Simulation summary

PW91 run on AlGaSe3 (C2/m) (remark: doubtful: the gap is so narrow that the bands may be crossed or inverted) finished: calculated electronic band gap = 0.0 eV
DFT-r2SCAN run on cubic CoLaO3 (Pm-3m), external pressure of 5 GPa finished: calculated electronic band gap = 0.0 eV [observed: CoLaO3 (perovskite, R-3c) at ambient pressure: band gap = 0.5 eV (low-spin state, t2g to eg gap)]
DFT-PBEsol run on Al6WNb (P4/mmm) finished: calculated electronic band gap = 0.0 eV
HSE06@PBE run on ZnMgPI (P3m1), external pressure of 2 GPa finished: calculated electronic band gap = 1.8 eV